We ran HSE06 hybrid DFT on SnCl₂F₂ (Cmce) and found that its calculated Eg (direct) is 3.78 eV.
When KAsH₂ (C2) is calculated with HSE06 hybrid DFT, the calculated Eg (direct) is 2.95 eV.